r²SCAN+rVV10 with HSE06 band edges run on β-YF3-type YF3(111)/Ag(111) interface finished: Schottky barrier height for electrons = 4.14 eV
r²SCAN+rVV10 run on tetragonal Pt2Si(100)/trigonal Sm2O2S(01-11) interface finished: shortest nearest-neighbor distance across the interface = 1.75 Å, interface dipole potential = 1.94 eV
r²SCAN+rVV10 run on cubic MgAg(110)/cubic GaP(110) interface (remark: this method failed a lab check: work of separation) finished: work of separation (WoS) = 1.31 J m-2
r²SCAN+rVV10 run on rutile-type ZnF2(100)/In(101) interface finished: interfacial distance = 2.57 Å